{"compound": "ZrSe2", "system": "sheet, +2.4% uniaxial strain along a shortest lattice vector", "method": "PBEsol", "energy difference ΔE with respect to the unstrained lattice [meV atom⁻¹]": 4.401, "in-plane uniaxial stress (+ tensile, − compressive) [N/m]": 1.463}